First-principles data

1. gaseous GeMe2Cl2, name: dichlorodimethylgermane: binary-encounter-Bethe (BEB) theory on G0W0 levels//ωB97X-D3(BJ) (remark: not checked against measurements) total electron-impact ionization cross section at 12 eV 0.248 Å², total electron-impact ionization cross section at 15 eV 2.09 Å², total electron-impact ionization cross section at 20 eV 6.15 Å², total electron-impact ionization cross section at 30 eV 11.7 Å², total electron-impact ionization cross section at 50 eV 15.8 Å², total electron-impact ionization cross section at 70 eV 16.4 Å²
2. gaseous TiCl3(hfac), name: trichloro(hexafluoroacetylacetonato)titanium: binary-encounter-Bethe (BEB) theory on G0W0 levels//ωB97X-D3(BJ) (remark: not checked against measurements) total electron-impact ionization cross section at 12 eV 0.244 Å², total electron-impact ionization cross section at 15 eV 2.57 Å², total electron-impact ionization cross section at 20 eV 7.86 Å², total electron-impact ionization cross section at 30 eV 17.2 Å², total electron-impact ionization cross section at 50 eV 26.5 Å², total electron-impact ionization cross section at 70 eV 29.6 Å²
3. gaseous SiFCl2Br, name: bromodichlorofluorosilane: binary-encounter-Bethe (BEB) theory on G0W0 levels//ωB97X-D3(BJ) (remark: not checked against measurements) total electron-impact ionization cross section at 12 eV 0.0682 Å², total electron-impact ionization cross section at 15 eV 1.45 Å², total electron-impact ionization cross section at 20 eV 4.60 Å², total electron-impact ionization cross section at 30 eV 9.12 Å², total electron-impact ionization cross section at 50 eV 12.8 Å², total electron-impact ionization cross section at 70 eV 13.6 Å²
4. gaseous GaH3(SMe2), name: (dimethyl sulfide)trihydridogallium: binary-encounter-Bethe (BEB) theory on G0W0 levels//ωB97X-D3(BJ) (remark: not checked against measurements) total electron-impact ionization cross section at 12 eV 0.824 Å², total electron-impact ionization cross section at 15 eV 2.44 Å², total electron-impact ionization cross section at 20 eV 5.79 Å², total electron-impact ionization cross section at 30 eV 10.4 Å², total electron-impact ionization cross section at 50 eV 14.0 Å², total electron-impact ionization cross section at 70 eV 14.5 Å²